| Crystal | Case | Theory | Remark | Result |
|---|---|---|---|---|
| the gas-phase reaction WHBr3 → WBr2 + HBr | - | PBE0-D3(BJ) | not checked against measurements; a ground state's spin is unsure | reaction enthalpy at 298 K 274.7 kJ/mol; reaction entropy at 298 K and 1 bar 150 J/(mol K) |
| gas-phase reaction Al(CH3CH(CH2)CH3)2(CH3O) → Al(CH3O) + CH3CH(CH3)CH2CH2CH(CH3)CH3 | - | PBE0-D3(BJ) | not checked against measurements | reaction enthalpy at 298 K 83.1 kJ/mol; reaction entropy at 298 K and 1 bar 149 J/(mol K) |
| gas-phase reaction GaMe2(OEt) → GaHMe2 + MeCHO | - | r2SCAN-D4//PBE0-D3(BJ) | not checked against measurements | reaction enthalpy at 298 K 135.5 kJ/mol |
| gas-phase reaction Ge(NMe2)4 + H2O → Ge(NMe2)3(OH) + HNMe2 | - | CCSD(T)//PBE0-D3(BJ) | not checked against measurements | reaction enthalpy at 298 K -17.5 kJ/mol |
| the gas-phase oxidative addition CoCl2 + NH3 → CoH(NH2)Cl2 | - | CCSD(T)//ωB97X-D3(BJ) | the same calculation in ωB97M-V missed its lab check on transition metals' reaction enthalpies; a large T1 diagnostic; a species has a lower, rearranged form; a species is a high-lying doublet, not what would really form | reaction enthalpy at 298 K 176.8 kJ/mol |
| gas-phase reaction SiHCl3 → SiCl3 + H | - | r2SCAN+rVV10//PBE0-D3(BJ) | not checked against measurements | reaction enthalpy at 298 K 363.2 kJ/mol |
| gas-phase formation of AlH(SiCl3)(CH3) and SiCl3CH3 from AlH(CH3)2 and Si2Cl6 by silylation | - | PW6B95-D3(BJ)//ωB97X-D3(BJ) | not checked against measurements | reaction enthalpy at 298 K -30.6 kJ/mol |
| gas-phase reaction PH2(NHMe) → PH + MeNH2 | - | CCSD(T)//PBE0-D3(BJ) | not checked against measurements | reaction enthalpy at 298 K 201.0 kJ/mol |
| the gas-phase reaction Zn(OtBu)2 + H2S → Zn(OtBu)(SH) + tBuOH | - | CCSD(T)//PBE0-D3(BJ) | not checked against measurements | reaction enthalpy at 298 K -45.4 kJ/mol |
| gas-phase reaction Nb(CH3)3Cl2 → Nb(CH3)Cl2 + C2H6 | - | ωB97M-V//PBE0-D3(BJ) | not checked against measurements | reaction enthalpy at 298 K 69.7 kJ/mol |
| gas-phase oxidative addition RhCp(CO) + SiH4 → RhH(SiH3)Cp(CO) | - | ωB97M-V//ωB97X-D3(BJ) | this method missed its lab check on transition metals' reaction enthalpies | reaction enthalpy at 298 K -201.2 kJ/mol; Gibbs energy of reaction at 100 °C and 1 bar -145.2 kJ/mol; Gibbs energy of reaction at 200 °C and 1 bar -130.0 kJ/mol; Gibbs energy of reaction at 300 °C and 1 bar -114.9 kJ/mol; Gibbs energy of reaction at 400 °C and 1 bar -100.0 kJ/mol |
| the gas-phase reaction Ni(dmap)2 → NiH(dmap) + CH3N(CH3)CH2C(CH3)O | dmap: 1-dimethylamino-2-propoxide | r2SCAN+rVV10//PBE0-D3(BJ) | not checked against measurements; a ground state's spin is unsure | reaction enthalpy at 298 K 242.0 kJ/mol |